## Ta(SiH3)Cl3 + Cl channel of gas-phase Ta(SiH3)Cl4 dissociation
B2GP-PLYP-D3(BJ)//ωB97X-D3(BJ) results
remark: not checked against measurements
BDE at 0 K: 3.97 eV